PBEsol on r2SCAN+rVV10 geometries predicts that perovskite SrTiO3 with 4 Ba for Sr in 8 formula units (one quasi-random cell, (110) film at 0% biaxial strain, space group Cc, pseudocubic axes a ≤ b) (remark: not checked against measurements; for one orientation of the dopants) has an avg. Ti Born effective charge (BEC, aa component) of 6.66 e, a mean Born charge of titanium in the b direction of 6.66 e, a site-averaged BEC of Ti along c of 6.66 e, an avg. O Born effective charge (BEC, aa component) of -3.11 e, a mean Born charge of oxygen in the b direction of -3.11 e and a site-averaged BEC of O along c of -3.11 e.
PBEsol on r2SCAN+rVV10 geometries gives rutile TiO2 with 1 La for Ti and 1 V for Ti in 16 formula units (lowest arrangement found, stress-free, space group P1, the ideal rutile cell's axes a ≤ b) (remark: not checked against measurements; the rutile cell is partly reconstructed; the rutile cell can't hold a distortion that may lower it) an avg. Ti Born effective charge (BEC, aa component) of 5.83 e, a mean Born charge of titanium in the b direction of 5.83 e, a site-averaged BEC of Ti along c of 7.27 e, an avg. V Born effective charge (BEC, aa component) of 5.96 e, a mean Born charge of vanadium in the b direction of 6.07 e and a site-averaged BEC of V along c of 5.46 e.